Calculated properties

compound; space group; system; method; remark; lowest stable defect charge state [e]
wurtzite beryllium oxide; P6_3mc; Se_O defect; DD-RSH-CAM; "a further charge may be stable; the carriers may be the host's own"; -2
Mg3CdTe4; P-43m; Sb on Mg's site, an ordered alloy; r2SCAN+rVV10 with HSE06 band edges; -; -1
YAG (Y3Al5O12); Ia-3d; interstitial Pd; hybrid DFT (HSE06); "a lower state may be missing; a further charge may be stable; this method missed its lab check"; 0.00
HZO (HfZrO4); P2_1; K_Hf defect, an ordered alloy; hybrid DFT (HSE06); a further charge may be stable; -3
Al7InN8; Cm; Pd_i defect, an ordered alloy; r2SCAN with HSE06 band edges; "a lower state may be missing; a further charge may be stable"; 0.00